Computed values

r2SCAN predicts that F_O in a-Ga2O3 (at an O site originally bonded to Ga at 1.86 Å, Ga at 1.86 Å, Ga at 1.91 Å) (remark: a learned potential made the glass; not checked against measurements; one site in one model; includes a lasting rearrangement of the glass) has a trap depth Ec − Et (+1/−1) of 0.13 eV.
HSE06 (relaxed in HSE06) gives N on O's site in amorphous In-Ga-Zn oxide (In:Ga:Zn = 2:1:3) (at an O site originally bonded to In at 2.05 Å, Zn at 2.16 Å, In at 2.28 Å, In at 2.29 Å) (remark: a learned potential made the glass; not checked against measurements, and a related check on crystals missed; the RPA puts such levels lower in energy; one site in one model) a trap depth Ec − Et (+1/−1) of 0.52 eV.
HSE06 gives a-In-Ga-Zn-O (In:Ga:Zn = 2:1:2) containing an O_i defect (at a site where it rests at charge 0 as a peroxide ion, with O bonded to Zn at 1.94 Å, Zn at 1.95 Å, and O bonded to Ga at 1.90 Å, Zn at 2.10 Å) (remark: a learned potential made the glass; not checked against measurements, and a related check on crystals missed; a single hole may be bound too weakly; one site in one model) a trap depth Ec − Et (0/−1) of 0.03 eV, a trap depth Ec − Et (−1/−2) of 1.27 eV, a trap level Et − Ev (0/−1) of 2.23 eV and a trap level Et − Ev (−1/−2) of 0.99 eV.
DD-PBE0 predicts that O interstitial in amorphous In-Ga-O (In:Ga = 2:1) (at a site where it rests at charge 0 as a peroxide ion, with O bonded to In at 2.26 Å, In at 2.35 Å, and O bonded to Ga at 1.93 Å, In at 2.21 Å, In at 2.40 Å) (remark: a learned potential made the glass; not checked against measurements, and a related check on crystals missed; a single hole may be bound too weakly; one site in one model) has a trap depth Ec − Et (0/−1) of 1.41 eV and a trap level Et − Ev (0/−1) of 1.93 eV.
HISS gives N on O's site in amorphous In-Ga oxide (In:Ga = 1:5) (at an O site originally bonded to Ga at 1.83 Å, Ga at 1.95 Å, Ga at 1.95 Å) (remark: a learned potential made the glass; not checked against measurements, and a related check on crystals missed; one site in one model) a trap depth Ec − Et (+1/−1) of 1.24 eV and a trap level Et − Ev (+1/−1) of 2.88 eV.
HSE06 (relaxed in HSE06) gives interstitial O in amorphous In-Zn oxide (In:Zn = 1:3) (at a site where it rests at charge 0 as a peroxide ion, with O bonded to Zn at 1.94 Å, Zn at 2.09 Å, In at 2.42 Å, and O bonded to Zn at 2.01 Å, In at 2.16 Å, Zn at 2.50 Å) (remark: a learned potential made the glass; not checked against measurements, and a related check on crystals missed; the RPA puts such levels lower in energy; one site in one model) a trap depth Ec − Et (0/−2) of 0.38 eV.
HSE06 (relaxed in HSE06) predicts that H interstitial in amorphous InGaZnO4 (cooling rate 3 K/ps) (168-atom sample no. 2) (remark: a learned potential made the glass; not checked against measurements; the RPA puts such levels lower in energy) has a (+1/-1) transition level below the conduction band minimum (most stable site for each charge state, hydride only for charge -1) of -0.91 eV and a defect level +1/-1 below EC (positive = below the CBM), with each charge state at its minimum-energy site of -0.69 eV.
HSE06 predicts that H interstitial in amorphous In-Zn-O (In:Zn = 1:2) (156-atom sample no. 4) (remark: a learned potential made the glass; not checked against measurements; the RPA puts such levels lower in energy) has a (+1/-1) transition level below the conduction band minimum (most stable site for each charge state, hydride only for charge -1) of -1.13 eV and a defect level +1/-1 below EC (positive = below the CBM), with each charge state at its minimum-energy site of -0.82 eV.
DD-PBE0 predicts that a-In-Ga-Zn-O (In:Ga:Zn = 2:3:1) containing an O_i defect (mean over sites) (remark: a learned potential made the glass; not checked against measurements, and a related check on crystals missed) has a trap depth Ec − Et (0/−2) of 1.54 eV and a trap level Et − Ev (0/−2) of 2.15 eV.
HSE06 (relaxed in HSE06) gives the nitrogen-on-oxygen substitutional defect in amorphous indium-gallium-zinc oxide (In:Ga:Zn molar ratio of 2:1:1) (at an O site originally bonded to In at 2.02 Å, In at 2.06 Å, In at 2.12 Å) (remark: a learned potential made the glass; not checked against measurements, and a related check on crystals missed; one site in one model) a trap depth Ec − Et (+1/0) of 0.36 eV, a trap depth Ec − Et (0/−1) of 0.67 eV, a trap level Et − Ev (+1/−1) of 1.68 eV, a trap level Et − Ev (+1/0) of 1.84 eV and a trap level Et − Ev (0/−1) of 1.52 eV.
HSE06 (relaxed in HSE06) gives substitutional N on the O site in amorphous In-Ga-O (In:Ga = 1:2) (mean over sites) (remark: a learned potential made the glass; not checked against measurements, and a related check on crystals missed; the RPA puts such levels lower in energy) a trap depth Ec − Et (+1/−1) of 1.07 eV.
HSE06 predicts that substitutional N on the O site in amorphous In-Zn-O (In:Zn = 1:5) (at an O site originally bonded to Zn at 1.98 Å, Zn at 2.01 Å, In at 2.16 Å, In at 2.23 Å) (remark: a learned potential made the glass; not checked against measurements, and a related check on crystals missed; a single hole may be bound too weakly; one site in one model) has a trap depth Ec − Et (+1/0) of 0.68 eV, a trap depth Ec − Et (0/−1) of 0.75 eV, a trap level Et − Ev (+1/0) of 1.31 eV and a trap level Et − Ev (0/−1) of 1.24 eV.
HSE06 predicts that F on O's site in amorphous Ga-Zn oxide (Ga:Zn = 1:5) (mean over 3 sites with 1 Ga + 2 Zn around the replaced O) (remark: a learned potential made the glass; not checked against measurements; some of its traps are shallow in r2SCAN, and may ionise in a larger cell) has a trap depth Ec − Et (+1/−1) of -0.65 eV.
r2SCAN gives a-In-Ga-Zn-O (In:Ga:Zn = 1:4:1) containing an H_i defect (mean over samples) (remark: a learned potential made the glass; not checked against measurements; the RPA puts such levels lower in energy) a (+1/-1) transition level below the conduction band minimum (most stable site for each charge state, hydride only for charge -1) of -0.67 eV.
DD-PBE0 predicts that the nitrogen-on-oxygen substitutional defect in amorphous indium-gallium-zinc oxide (In:Ga:Zn molar ratio of 1:1:4) (at an O site originally bonded to Zn at 1.90 Å, Zn at 1.91 Å, In at 2.07 Å) (remark: a learned potential made the glass; not checked against measurements, and a related check on crystals missed; a single hole may be bound too weakly; one site in one model; may include the glass's own relaxation; includes a lasting rearrangement of the glass) has a trap depth Ec − Et (+1/0) of 1.65 eV and a trap level Et − Ev (+1/0) of 1.67 eV.
r2SCAN predicts that interstitial O in amorphous In-Ga oxide (In:Ga = 1:1) (at a site where it rests at charge 0 as a peroxide ion, with O bonded to Ga at 1.93 Å, and O bonded to Ga at 1.87 Å, Ga at 1.91 Å) (remark: a learned potential made the glass; not checked against measurements, and a related check on crystals missed; the RPA puts such levels lower in energy; one site in one model) has a trap depth Ec − Et (0/−2) of 0.90 eV.
r2SCAN gives N on O's site in amorphous In-Zn oxide (In:Zn = 2:1) (at an O site originally bonded to In at 2.09 Å, In at 2.22 Å, In at 2.25 Å, Zn at 2.47 Å) (remark: a learned potential made the glass; not checked against measurements, and a related check on crystals missed; the RPA puts such levels lower in energy; one site in one model; includes a lasting rearrangement of the glass) a trap depth Ec − Et (+1/−1) of -0.15 eV.
HISS predicts that O interstitial in amorphous In-Ga-O (In:Ga = 3:1) (at a site where it rests at charge 0 as a peroxide ion, with O bonded to In at 2.20 Å, In at 2.24 Å, and O bonded to Ga at 1.89 Å, In at 2.14 Å) (remark: a learned potential made the glass; not checked against measurements, and a related check on crystals missed; one site in one model) has a trap depth Ec − Et (0/−2) of 1.00 eV and a trap level Et − Ev (0/−2) of 2.22 eV.
HSE06 predicts that O interstitial in amorphous In-Zn-O (In:Zn = 5:1) (at a site where it rests at charge 0 as a peroxide ion, with O bonded to In at 2.13 Å, In at 2.21 Å, and O bonded to In at 2.14 Å, In at 2.33 Å, In at 2.63 Å) (remark: a learned potential made the glass; not checked against measurements, and a related check on crystals missed; a single hole may be bound too weakly; one site in one model) has a trap depth Ec − Et (0/−1) of -0.12 eV, a trap depth Ec − Et (−1/−2) of 0.87 eV, a trap level Et − Ev (0/−1) of 1.88 eV and a trap level Et − Ev (−1/−2) of 0.89 eV.
rev-vdW-DF2 predicts that silver ad-atom on a free-standing single sheet of hexagonal BN (remark: the conduction band edge is a weakly bound state; such values missed their lab check) has a trap depth Ec − Et (+1/0) of 4.24 eV and a trap depth Ec − Et (0/−1) of 0.74 eV.
HSE06 (relaxed in HSE06) predicts that an interstitial O2 molecule in amorphous In-Ga-Zn oxide (In:Ga:Zn = 3:1:1) (at a site beside a void where it rests at charge 0 as a triplet O2 molecule, with O bonded to no metal, and O bonded to no metal) (remark: a learned potential made the glass; not checked against measurements, and a related check on crystals missed; one site in one model) has a trap depth Ec − Et (0/−2) of 0.05 eV, a trap depth Ec − Et (0/−1) of 0.07 eV and a trap depth Ec − Et (−1/−2) of 0.03 eV.
HSE06 predicts that the nitrogen-on-oxygen substitutional defect in amorphous indium-gallium-zinc oxide (In:Ga:Zn molar ratio of 1:2:1) (at an O site originally bonded to Ga at 1.85 Å, Ga at 1.86 Å, In at 2.22 Å) (remark: a learned potential made the glass; not checked against measurements, and a related check on crystals missed; a single hole may be bound too weakly; one site in one model; includes a lasting rearrangement of the glass) has a trap depth Ec − Et (+1/0) of 1.08 eV, a trap depth Ec − Et (0/−1) of 0.85 eV, a trap level Et − Ev (+1/0) of 1.69 eV and a trap level Et − Ev (0/−1) of 1.92 eV.
r2SCAN gives the nitrogen-on-oxygen substitutional defect in amorphous indium-gallium-zinc oxide (In:Ga:Zn molar ratio of 5:1:3) (at an O site originally bonded to Zn at 1.99 Å, In at 2.08 Å, Zn at 2.12 Å, In at 2.19 Å) (remark: a learned potential made the glass; not checked against measurements, and a related check on crystals missed; the RPA puts such levels lower in energy; one site in one model; may include the glass's own relaxation) a trap depth Ec − Et (+1/−1) of 0.33 eV.
HSE06 predicts that the chlorine-on-oxygen substitutional defect in amorphous indium-gallium-zinc oxide (In:Ga:Zn molar ratio of 1:3:6) (at an O site originally bonded to Ga at 1.83 Å, Zn at 2.04 Å, In at 2.13 Å) (remark: a learned potential made the glass; not checked against measurements; one site in one model) has a trap depth Ec − Et (+1/−1) of -0.52 eV.